Crystal	System	Method	Result
antipolar o-HfO₂ (Pbca) with Ti substituted at 12.5% of the cation sites	clamped to the polar phase's (111) plane at -2% biaxial strain, in its own lowest orientation, one quasi-random Hf28Ti4O64 cell	r2SCAN+rVV10	effective coordination number of Ti 6.5; d_mean(Ti), bond length 2.026 Å; effective coordination number of Hf 6.8; d_mean(Hf), bond length 2.116 Å; effective coordination number of O 3.4; d_mean(O), bond length 2.100 Å
Ti-alloyed polar Pca2₁ Hf₀.₂₅Zr₀.₇₅O₂ with Ti on 3.12% of cation sites	stress-free, one quasi-random Zr24Hf7TiO64 cell	r2SCAN+rVV10	effective coordination number of Ti 5.9; d_mean(Ti), bond length 2.015 Å; effective coordination number of Zr 6.7; d_mean(Zr), bond length 2.145 Å; effective coordination number of Hf 6.8; d_mean(Hf), bond length 2.132 Å